Computed values

| formula | system | functional | remark | initial-state ΔBE(In 1s) vs. the In mean in the defect-free film [eV] | defect-induced initial-state shift in the In 1s binding energy of the same atom [eV] |
|---|---|---|---|---|---|
| reduced-density amorphous InGaZnO$_4$ (ρ = 5.24 g cm⁻³) | In atom (bonded to 5 O; 3.67 Å from the defect) at interstitial H (charge +1; as a hydroxyl; nearest metals Zn at 2.4 Å, In at 2.5 Å, In at 2.7 Å, In at 2.7 Å and Zn at 3.6 Å) | r²SCAN | not checked against measurements; a learned potential made the glass; without the cell's charged background, about 0.2 eV higher per unit of positive charge; with the core hole its sign may differ | -0.07 | 0.40 |